{"compound": "In2SeS", "space_group": "P6_3mc", "system": "nanosheet, 2 layers", "method": "HSE06@PBE", "calculated smallest direct gap [eV]": 1.892}
{"compound": "Ga4P3As", "space_group": "P3m1", "system": "Se on the As site (SeAs), 1 in 4", "method": "DFT-PBE", "calculated largest energy gap near the Fermi level [eV]": 0.931, "calculated E_LUMO − E_HOMO [eV]": 0.000, "observed": "GaP0.75As0.25 (alloy, F-43m): band gap = 2.12 eV (300 K, indirect, single-crystal epitaxial film, optical measurement)"}
{"compound": "InN", "system": "(110)-oriented film, about 11 Å thick, with Al for the outermost In", "method": "DFT-PBEsol", "E_vac − E_VBM [eV]": 5.29}
{"compound": "In2BAs3 (1 0 0) surface", "space_group": "Imm2", "system": "3.9 Å film", "method": "RPBE", "remark": "doubtful: it includes the strain energy of another functional's geometry", "surface energy per unit area [J m⁻²]": 0.16}
{"compound": "ZnAl2 (10-10) surface", "space_group": "P-3m1", "system": "7.3 Å film", "method": "DFT-PBEsol", "electronic density of states near the Fermi level (within about 0.2 eV) [states/eV per atom]": 0.429}
{"compound": "LaYAl2O6", "space_group": "R32", "method": "DFT-PBE", "remark": "doubtful: it includes the strain energy of another functional's geometry", "ΔE_mix vs. R-3c YAlO3 and R-3c LaAlO3 [meV atom⁻¹]": 15.21}
{"compound": "Cd2MgSe3 (1 0 0) surface", "space_group": "I-4m2", "system": "6.4 Å film", "method": "HSE06@PBE", "calculated band gap [eV]": 2.60}
{"compound": "W2AlGaB2", "space_group": "C2", "system": "Ge on the Al site (GeAl), 1 in 5", "method": "DFT-PBEsol", "remark": "doubtful: it includes the strain energy of another functional's geometry", "ΔE_sub [eV]": 1.03}
{"compound": "SnGeSb4Se8", "system": "nanosheet", "method": "DFT (r2SCAN)", "remark": "doubtful", "electron affinity (EA) [eV]": 5.40}
{"compound": "In4GaP5", "space_group": "Imm2", "method": "DFT-PBEsol", "heat of formation [eV per atom]": -0.24}
{"compound": "In3AlGa2P6", "space_group": "P31m", "system": "neutral In-on-P antisite (InP) (next to 1 Al and 3 In), 36-atom cell", "method": "DFT-PBEsol", "remark": "doubtful", "net spin magnetization integrated over the cell [μ_B]": 0.104, "maximum local spin moment [μ_B]": 0.007}
{"compound": "Mg2Sc", "space_group": "P6_3/mmc", "system": "Cd on the Mg site (CdMg), 1 in 16", "method": "DFT-PBEsol", "ΔE_sub [eV]": -0.35}
{"compound": "AuCuSb2", "system": "(10-10)-oriented film, about 11 Å thick, with Pb for the outermost Sb", "method": "DFT-PBE", "electronic density of states near the Fermi level (within about 0.2 eV) [states/eV per atom]": 0.309}
{"compound": "Pd2AuSn2 (11-20) surface", "space_group": "P3m1", "system": "8.9 Å film", "method": "DFT-PBEsol", "⟨dNN⟩ [Å]": 2.679, "vertical distance between the film's topmost and bottommost nuclei [Å]": 6.987, "smallest interatomic separation [Å]": 2.572}
{"compound": "SnSi3O8", "space_group": "Pmmm", "method": "DFT-PBEsol", "unit-cell edge length a [Å]": 2.812, "b lattice parameter [Å]": 6.153, "lattice constant c [Å]": 6.207}
{"compound": "InGa2P3", "space_group": "Cm", "system": "neutral Ga vacancy, 30-atom cell, from the pure elements", "method": "DFT-PBEsol", "energy of formation [eV]": 4.31}